- V_O–2H complex near the HfSiO₄/Si(001) interface, 0.4 Å from the upper (001) face of Si, interface 1, into amorphous HfSiO₄: r²SCAN (remark: one site in one model; its depth differs with its charge; not checked against measurements) binding energy (positive if bound) relative to 2 separate atoms of interstitial H 7.6 Å into the amorphous HfSiO4 (Fermi level at the VBM of Si) 1.30 eV